First-principles data

HgCuAgSiS4 (I-4) by r²SCAN shifted to the HSE06 gap -> theoretical excess of the optical onset over the energy gap 0.03 eV, direct absorption onset at α = 10 μm⁻¹ 2.49 eV, direct absorption coefficient at 589 nm 5.1 per μm, theoretical maximum power conversion efficiency of a 0.5 μm thick solar cell from direct absorption 30.5 %
AgGeTe3 (Cc) by r²SCAN+rVV10 -> hole effective mass perpendicular to the bc plane 1.4 m_e, hole mass along the b-axis 1.4 m_e, c-axis hole mass mh,c 2.7 m_e
Be5Pd6Li (Immm) by r²SCAN -> CIELAB lightness 79, CIELAB red-green coordinate a* 1, colour coordinate b* 3, CIELAB chroma C* 3
Ni6CaB4 (P-3m1) by r²SCAN -> CIELAB lightness 74, CIELAB red-green coordinate a* -1, colour coordinate b* 7, CIELAB chroma C* 7
Zn3Sc2La (P4/mmm) by r²SCAN -> d(log moment)/d(log volume) 1.47, incompressibility K 67.3 GPa
La6ScSe8 (Fm-3m) by r²SCAN+rVV10 -> lanthanum 5d density of states at the Fermi energy per eV per lanthanum atom 0.68, lanthanum 4f density of states at the Fermi energy per eV per lanthanum atom 0.16, scandium 3d density of states at the Fermi energy per eV per scandium atom 1.62, selenium 4p density of states at the Fermi energy per eV per selenium atom 0.055
RhNiCoTa (Pmmm) by r²SCAN -> ΔHf -0.36 eV atom⁻¹
C5H11N2O5P (P-1) by r²SCAN+rVV10 -> ⟨q_Bader⟩(C) 0.32 e, ⟨q_Bader⟩(H) 0.42 e, ⟨q_Bader⟩(P) 3.87 e, ⟨q_Bader⟩(O) -1.47 e, ⟨q_Bader⟩(N) -1.36 e
CaIrAl2 (Pnma) by r²SCAN -> (ρλ)_max (worst transport axis) 93.4 ×10⁻¹⁶ Ω m²
LaSr2N2 (R-3m) by r²SCAN+rVV10 -> N(EF) 0.17 per eV per atom
AlIrRhZr (F-43m) by r²SCAN -> μ0M 0.078 T, P(EF) -24 %
CoMg30BaO32 (P4/mmm) by r²SCAN+U -> site-resolved magnetic moment (Co) 2.48 μB
TiCoSr2O6 (Fm-3m) by r²SCAN+U -> linear pressure coefficient of Eg -4.0 meV/GPa, theoretical derivative of the band gap with respect to ln V 0.74 eV, theoretical derivative of the smallest direct gap with respect to ln V 0.74 eV, d(log moment)/d(log volume) 1.88, incompressibility K 185 GPa
RhBiLa2O6 (P2_1/c) by r²SCAN -> average Bader volume per La atom 18.3 Å3, average Bader volume per Bi atom 16.6 Å3, average Bader volume per Rh atom 12.2 Å3, average Bader volume per O atom 13.0 Å3
Mg5HfIr6 (Cmmm) by r²SCAN -> hafnium 5d density of states at the Fermi energy per eV per hafnium atom 0.27, iridium 5d density of states at the Fermi energy per eV per iridium atom 0.37
ordered Fe3Ge0.5Si0.5 (P4/mmm) by r²SCAN+SOC -> MAE density 1.00 MJ/m³, magnetocrystalline energy 0.097 meV per magnetic atom, magnetic anisotropy field HK 1.4 T, magnetic hardness parameter √(K/(μ₀M_s²)) 0.63, upper bound on (BH)_max 639 kJ/m³, spin magnetization 1.79 T
C8H8Cl2Pt (P2_1/c) by r²SCAN+rVV10 -> volume per atom 10.9 Å3/atom
IrAgTlF6 (C2) by r²SCAN -> electron DOS mass mde 18 m_e, effective conduction band density of states (300 K) 1.9e+21 cm^-3, separation between the lowest conduction band and the next one of the same spin 2.39 eV, E_CBM(opposite spin) − E_CBM 2.21 eV, hole eff. mass 6.8 m_e, mh* (DOS) 5.5 m_e
CoV3P6O24 (P1) by r²SCAN+U -> ⟨q_Bader⟩(Co) 1.96 e, ⟨q_Bader⟩(V) 2.51 e, ⟨q_Bader⟩(P) 3.90 e, ⟨q_Bader⟩(O) -1.37 e
C16H11NO3 (P-1) by r²SCAN+rVV10 -> me* 3.40 m_e
ZnRuMg2 (Imm2) by r²SCAN -> per-atom electron population of the occupied Ru(4d) states 8.2, centroid of the occupied Ru 4d PDOS (EF = 0) -1.48 eV, per-atom electron population of the occupied Zn(3d) states 10, centroid of the occupied Zn 3d PDOS (EF = 0) -7.15 eV
SrCaZnSb2 (Cmc21) by r²SCAN+SOC -> spin-orbit split-off energy 0.62 eV, spin-splitting energy ΔE (VB) 23 meV, α (VB spin splitting) 0.44 eV Å, spin-orbit-induced spin splitting in the conduction band 0.00 meV, spin-splitting coefficient αCB 0.20 eV Å
Bi3La4Ca2N2 (I4/mmm) by r²SCAN+rVV10 -> ⟨q_Bader⟩(Ca) 1.43 e, ⟨q_Bader⟩(La) 1.52 e, ⟨q_Bader⟩(Bi) -1.78 e, ⟨q_Bader⟩(N) -1.81 e
CaAgGa2Al2 (P-3m1) by r²SCAN -> (ρλ)_max (worst transport axis) 18.0 ×10⁻¹⁶ Ω m²